1. low-density amorphous InGaZnO4 (5.24 g/cm³), hydroxyl's O at interstitial H (charge -1; with two electrons trapped on metals): r²SCAN ΔSCF (remark: a learned potential made the glass; without the cell's charged background, about 0.2 eV higher per unit of positive charge; some sites may ionize in a larger cell; some sites aren't minima in HSE06; most sites include a lasting rearrangement of the glass; most sites are probably less stable than at charge +1) O 1s core-level shift (CLS) from the mean O 1s binding energy of the defect-free film, averaged over the 7 sites with 1 In and 1 Zn nearest neighbours 0.78 eV, O 1s core-level shift (CLS) from the mean O 1s binding energy of the defect-free film, averaged over the 4 sites with 1 In and 2 Zn nearest neighbours 1.25 eV
2. pristine monoclinic HfO2(001), O atom (bonded to C and Si, and to 2 Hf of the surface) of intact adsorbed Si(OEt)4, coverage 0.95 per nm²: PBEsol ΔSCF on r²SCAN+rVV10 geometries (remark: not checked against measurements; the surface is metastable, as it has a lower form; partly dissociated, with a bond stretched by over 18%; at best metastable, as a reacted form is lower) O 1s CLS (ref. O bonded to C and Si in Si(OEt)4 gas) 0.06 eV
3. Si(110)/SiO2/HfO2 stack, O atom (bonded to 2 Hf at 1.89 to 2.06 Å with an angle of 132°; 3.4 Å from the defect's centre; 3.2 Å into the amorphous HfO2 from the SiO2/HfO2 interface nearest the channel's lower face) at interstitial H (charge -1; 3.7 Å into the amorphous HfO2 from the SiO2/HfO2 interface nearest the channel's lower face) in a stack: PBEsol ΔSCF on HSE06 geometries (remark: atoms' shifts narrowly missed their lab check; one small model of the interface; includes a wider rearrangement of the stack; includes this model's interface dipole) O 1s binding energy shift with respect to the average peak position within the amorphous SiO2 on top of the channel without the defect -2.63 eV, initial-state part of the O 1s shift relative to the mean line inside the amorphous SiO2 on the channel's upper face without the defect -1.37 eV, screening part of the O 1s core-level binding-energy shift vs. the average line in defect-free a-SiO2 on the channel's upper face -1.26 eV
4. gaseous hexacarbonylmolybdenum (Mo(CO)6), O atom (bonded to C; one of 6 alike), isolated molecule: all-electron r²SCAN ΔSCF on r²SCAN+rVV10 geometries (remark: its lab check passed, but lacked some of these elements) O 1s core-level shift with respect to O bound to 2 H atoms in gaseous H2O -0.13 eV
5. bare Cu(111), O atom (bonded to C and Ti; one of 2 alike) of intact adsorbed Ti(OMe)4, coverage 1.14 per nm²: RPBE ΔSCF on r²SCAN+rVV10 geometries (remark: not checked against measurements; the hole is probably overscreened in this small cell; a charge-transfer final state, so the main line may lie higher) core-level O 1s binding-energy shift (relative to O bonded to C and Ti in gaseous Ti(OMe)4, after adding the adsorbate-free surface's work function) -0.50 eV
6. amorphous Al2O3 capped with amorphous HfO2, O atom (bonded to 3 Hf at 2.05 to 2.14 Å; 5.1 Å from the defect's centre; 5.8 Å into the amorphous HfO2 from the other interface) at an O vacancy (charge 0; 5.1 Å into the amorphous HfO2 from the interface) in a stack: HSE06 ΔSCF (remark: atoms' shifts narrowly missed their lab check; one small model of the interface) ΔE_B(O 1s) referenced to the average line position inside the a-HfO2 layer without the defect -0.40 eV
7. a-In-Ga-O (cation ratio In:Ga = 1:5), O atom (of a hydroxyl; neighbours Ga at 2.19 Å (which has 6 O), In at 2.25 Å (5 O), In at 2.31 Å (6 O); H at 0.971 Å; 0.97 Å from the defect) at interstitial H (charge +1; as a hydroxyl; nearest metals Ga at 2.5 Å, In at 2.6 Å, Ga at 2.6 Å, In at 2.6 Å and Ga at 2.7 Å): HSE06 ΔSCF on r²SCAN geometries (remark: a learned potential made the glass; without the cell's charged background, about 0.2 eV higher per unit of positive charge) ΔE_B(O 1s) with respect to the pristine-film O average 1.46 eV
8. clean β-Si3N4(10-10) surface, O atom (bonded to 2 H, and to Si of the surface) of intact adsorbed H2O, coverage 0.76 per nm²: HSE06 ΔSCF on r²SCAN+rVV10 geometries (remark: not checked against measurements; less sure, as electrons probably drifted into a level that the hole pulls down) O 1s core-level shift with respect to O bound to 2 H atoms in gaseous H2O 3.16 eV